Calculated properties

DFT-r2SCAN predicts that the (010) surface of Zr6ON2 [Pnnm] (ending in 3 Zr over ON2) has a surface energy of 2.4 J/m².